Computed values

## ScMoC2 [P63/mmc], (11-20) surface, 6.2 Å film
DFT-PBEsol results
surface formation energy: 2.82 J/m^2

## PtSeTe [P2_1/m], neutral Pt-on-Te antisite (PtTe), supercell of 24 atoms
DFT-PBEsol results
DOS within ~0.4 eV of E_F: 0.319 states/eV per atom

## F6SrTi, (110) slab, thickness: approx. 9 Å, indexing: ordered cell, substitution: Cl for outermost F
DFT (r2SCAN) results
VBM depth below vacuum: 5.90 eV

## HfNiGe2 [Pmn21], (100) surface, 7.8 Å film
DFT (LDA) results
remark: doubtful: it includes the strain energy of another functional's geometry
surface formation energy: 1.61 J/m^2